DFT results

Calculations on the (110) surface of Ti3Co5Al2 intermetallic (P4/mmm, no. 123) (4.1-Å-thick slab) with r²SCAN+rVV10 (remark: doubtful) yield a DOS within ~0.2 eV of E_F of 0.843 states/eV per atom, a spin polarization near the Fermi level of -22.49 % and a largest local magnetic moment (spin contribution) of 1.221 μ_B. With PET-OMAD-S (machine-learned potential), we obtain for La2Pd2SiAs (P-6m2, no. 187) a C44 of 27.75 GPa, a Poisson's ratio (Voigt–Reuss–Hill average) of 0.368, a polycrystalline longitudinal sound velocity of 4.093 km/s, a S-wave velocity of the polycrystalline material of 1.870 km/s and a Debye temperature (elastic) of 225.1 K. With r²SCAN+D3(BJ), we obtain for a substitutional antimony impurity at the magnesium site (SbMg) in B1 magnesium selenide (site fraction 1/27) a total spin magnetic moment of the cell of 0.983 μ_B and a largest local magnetic moment (spin contribution) of 0.323 μ_B. Calculations on a substitutional nickel impurity at the gold site (NiAu) in Pd9Au2Ag intermetallic (P4/mmm, no. 123) (site fraction 1/4) with PBEsol yield a DOS within ~0.4 eV of E_F of 1.287 states/eV per atom, a spin polarization near the Fermi level of -12.40 % and a largest local magnetic moment (spin contribution) of 0.883 μ_B. Calculations on neutral antisite ruthenium on the zirconium sublattice (RuZr) (site 3 of 3) in Zr5Ru6Al intermetallic (Immm, no. 71) (periodic cell with 24 atoms) with PBEsol yield a DOS within ~0.4 eV of E_F of 0.524 states/eV per atom. With HSE06, we obtain for Zn2HfO4 (zinc hafnium oxide) (Pbam, no. 55) a computed energy gap of 4.41 eV. Calculations on a substitutional gallium impurity at the silicon site (GaSi) (10-fold site) in Co2AuSi4 (cobalt gold silicide) (R-3m, no. 166) (site fraction 1/16) with r²SCAN-L (remark: doubtful: it includes the strain energy of another functional's geometry) yield an energy of substitution of 0.61 eV. Calculations on Hf6In2N (hafnium indium nitride) (P-3m1, no. 164) with rVV10 yield a DOS within ~0.4 eV of E_F of 0.875 states/eV per atom. With LDA, we obtain for a substitutional phosphorus impurity at the boron site (PB) in AlB2-type scandium diboride (site fraction 1/16) a DOS within ~0.4 eV of E_F of 0.290 states/eV per atom. With r2SCAN, we obtain for Sc3BiC (R-3m) an average volume per atom of 19.0 Å³/atom. Calculations on a substitutional hafnium impurity at the lanthanum site (HfLa) in La2Ir2Cu intermetallic (C2/m, no. 12) (site fraction 1/12) with PBEsol (remark: doubtful: it relaxed to a cell whose proportions differ from the given one's by over 8%) yield an energy of substitution of 0.32 eV. Calculations on a neutral germanium vacancy (VGe) (4-fold site) in Ca2CuZn4Ge3 (calcium copper zinc germanide) (P-4m2, no. 115) (30-site supercell, all Δμ = 0 relative to the elemental phases) with HSE06 (remark: doubtful: it includes the strain energy of another functional's geometry) yield an E_f of 1.28 eV. Calculations on SrSnS3 (R-3) with r2SCAN yield an E_f of -1.24 eV/atom. Calculations on Bi substituting for Se in a sheet of Sn2S3Se (1 in 6) with HSE06 (remark: doubtful) yield an EA of 5.65 eV. Calculations on a substitutional zinc impurity at the silver site (ZnAg) in Mg2La3Ag intermetallic (P4/mmm, no. 123) (site fraction 1/4) with PBEsol yield an energy of substitution of 0.00 eV. With PBEsol, we obtain for the (110) surface of HfFeRhAl intermetallic (F-43m, no. 216) (4.3-Å-thick slab) a mean distance to the closest neighbouring atom of 2.506 Å, a slab thickness d between the centres of the outermost atoms of 2.344 Å and a separation of the closest pair of atoms of 2.477 Å.